Simulation summary

amorphous HfO2 with 6.7 OH per nm², H2O adsorbed on a full inhibitor layer of 1-hexyne (bound by BuCCH + OH* → C6H9* + H2O; 5.0 per nm²), 1.19 nm² cell, gas at 10 Pa by transition-state theory on ωB97M-V//r2SCAN+rVV10 (remark: r2SCAN+rVV10 missed its lab check on layers' densities and losses; one patch of a glass that a learned potential made; the reference surface relaxed to a lower form) -> base-10 logarithm of the equilibrium fractional coverage of the intact adsorbate at 250 °C, without reactions -4.1